DFT results

With r²SCAN, we obtain for a pair of F_I and I_F antisite defects in tetragonal K(IF$_5$)$_2$(HF$_2$) [I4/mcm, no. 140] (charge: 0) a ΔE for site exchange of a nearby atom pair of 0.89 eV.
Calculations on a pair of In_Zr and Zr_In antisite defects in cubic ZrNi$_4$In [F$\bar{4}$3m, no. 216] (charge: 0) with r²SCAN yield a ΔE for site exchange of a nearby atom pair of 1.10 eV.
With r²SCAN, we obtain for a pair of Cd_Zn and Zn_Cd antisite defects in trigonal Sr$_2$CdZnO$_2$Se$_2$ [P3m1, no. 156] (charge: 0) a ΔE for site exchange of a nearby atom pair of -0.01 eV.
Calculations on a pair of In_K and K_In antisite defects in orthorhombic K$_3$InP$_2$ [Ibam, no. 72] (charge: 0) with r²SCAN+rVV10 yield a ΔE for site exchange of a nearby atom pair of 1.98 eV.
Calculations on a pair of Nb_Sn and Sn_Nb antisite defects in orthorhombic NbSn$_2$ [Fddd, no. 70] (charge: 0) with r²SCAN yield a ΔE for site exchange of a nearby atom pair of 2.26 eV.
With r²SCAN, we obtain for Mn and Si on each other's sites in Mn4Si7 [P-4c2] (charge: 0) a ΔE for site exchange of a nearby atom pair of 4.07 eV.
Calculations on a pair of B_Ta and Ta_B antisite defects in orthorhombic Ta$_5$B$_6$ [Cmmm, no. 65] (charge: 0) with r²SCAN (remark: ends as another defect, in which an exchanged atom lies far from the site that it was given) yield a ΔE for site exchange of a nearby atom pair of 8.88 eV.
With r²SCAN+rVV10, we obtain for a pair of Ge_S and S_Ge antisite defects in high-temperature germanium disulfide (charge: 0) (remark: ends as another defect, in which an exchanged atom lies far from the site that it was given) a ΔE for site exchange of a nearby atom pair of 2.99 eV.
Calculations on a pair of C_Ti and Ti_C antisite defects in rhombohedral Ti$_8$C$_5$ [R$\bar{3}$m, no. 166] (charge: 0) with r²SCAN (remark: ends as another defect, in which an exchanged atom lies far from the site that it was given) yield a ΔE for site exchange of a nearby atom pair of 11.40 eV.
With r²SCAN+U, we obtain for a pair of Al_W and W_Al antisite defects in monoclinic AlWO$_4$ [C2/m, no. 12] (charge: 0) a ΔE for site exchange of a nearby atom pair of 1.44 eV.
Calculations on a pair of La_Se and Se_La antisite defects in Th3P4-type La$_3$Se$_4$ (charge: 0) with r²SCAN+rVV10 yield a ΔE for site exchange of a nearby atom pair of 6.01 eV.
With r²SCAN+rVV10, we obtain for a pair of Al_In and In_Al antisite defects in orthorhombic InAl$_4$Sb$_5$ [Imm2, no. 44] (charge: 0) a ΔE for site exchange of a nearby atom pair of 0.00 eV.
Calculations on Ni and Sb on each other's sites in Hf6NiSb2 [P-62m] (charge: 0) with r²SCAN yield a ΔE for site exchange of a nearby atom pair of 2.37 eV.
With r²SCAN+rVV10, we obtain for a pair of Cd_Mg and Mg_Cd antisite defects in tetragonal MgCdTe$_2$ [P$\bar{4}$m2, no. 115] (charge: 0) a ΔE for site exchange of a nearby atom pair of -0.01 eV.
With r²SCAN, we obtain for a pair of Cd_Mg and Mg_Cd antisite defects in orthorhombic Mg$_3$CdO$_4$ [Pmn2$_1$, no. 31] (charge: 0) a ΔE for site exchange of a nearby atom pair of 0.17 eV.
Calculations on Au and Cu on each other's sites in L12 Cu3Au [Pm-3m] (charge: 0) with r²SCAN yield a ΔE for site exchange of a nearby atom pair of 0.36 eV.
With r²SCAN, we obtain for a pair of Ni_Si and Si_Ni antisite defects in orthorhombic Sc$_3$Ni$_2$Si$_3$ [Cmcm, no. 63] (charge: 0) a ΔE for site exchange of a nearby atom pair of 1.62 eV.
With r²SCAN, we obtain for a pair of B_Co and Co_B antisite defects in orthorhombic cobalt monoboride (CoB) [Pnma, no. 62] (charge: 0) a ΔE for site exchange of a nearby atom pair of 5.18 eV.
With r²SCAN, we obtain for a pair of Ba_Ge and Ge_Ba antisite defects in yavapaiite-type BaGe(PO$_4$)$_2$ (charge: 0) (remark: ends as another defect, in which an exchanged atom lies far from the site that it was given) a ΔE for site exchange of a nearby atom pair of 7.02 eV.
With r²SCAN, we obtain for a pair of Mg_Zn and Zn_Mg antisite defects in cubic MgZn$_3$Se$_4$ [P$\bar{4}$3m, no. 215] (charge: 0) a ΔE for site exchange of a nearby atom pair of -0.05 eV.
With r²SCAN, we obtain for a pair of Bi_Sc and Sc_Bi antisite defects in orthorhombic Sc$_5$Bi$_3$ [Pnma, no. 62] (charge: 0) a ΔE for site exchange of a nearby atom pair of 3.03 eV.
With r²SCAN, we obtain for a pair of Fe_Mn and Mn_Fe antisite defects in tetragonal Mn$_2$FeAl$_3$ [P4/mmm, no. 123] (charge: 0) a ΔE for site exchange of a nearby atom pair of 0.31 eV.
With r²SCAN, we obtain for a pair of La_Nb and Nb_La antisite defects in fergusonite lanthanum niobate (charge: 0) a ΔE for site exchange of a nearby atom pair of 3.19 eV.
Calculations on Fe and Nb on each other's sites in NbFeGe [Amm2] (charge: 0) with r²SCAN yield a ΔE for site exchange of a nearby atom pair of 1.46 eV.
With r²SCAN, we obtain for a pair of In_Pd and Pd_In antisite defects in orthorhombic SrPdIn$_2$ [Cmcm, no. 63] (charge: 0) a ΔE for site exchange of a nearby atom pair of 1.24 eV.
With r²SCAN, we obtain for a pair of B_Fe and Fe_B antisite defects in B27 iron monoboride (charge: 0) (remark: ends as another defect, in which an exchanged atom lies far from the site that it was given) a ΔE for site exchange of a nearby atom pair of 3.93 eV.
With r²SCAN+rVV10, we obtain for a pair of Cu_Sb and Sb_Cu antisite defects in tetragonal LaCuSb$_2$ [P4/nmm, no. 129] (charge: 0) a ΔE for site exchange of a nearby atom pair of 3.55 eV.
Calculations on Mn and Y on each other's sites in barium yttrium manganese oxide (BaYMn₂O₅) [P4/mmm] (charge: 0) with r²SCAN+U yield a ΔE for site exchange of a nearby atom pair of 2.24 eV.
With r²SCAN, we obtain for As and Fe on each other's sites in LaFe2AsN [Cmcm] (charge: 0) a ΔE for site exchange of a nearby atom pair of 3.54 eV.
Calculations on one ruthenium and one antimony atom with their lattice sites swapped in Ba4La2RuSbO12 [C2/m, #12] (charge: 0) with r²SCAN yield a ΔE for site exchange of a nearby atom pair of 0.02 eV.
Calculations on a pair of Hf_P and P_Hf antisite defects in orthorhombic hafnium diphosphide (HfP$_2$) [Pnma, no. 62] (charge: 0) with r²SCAN yield a ΔE for site exchange of a nearby atom pair of 3.45 eV.
Calculations on Ag and In on each other's sites in AgInTe2 [I-42d] (charge: 0) with r²SCAN+rVV10 yield a ΔE for site exchange of a nearby atom pair of 0.84 eV.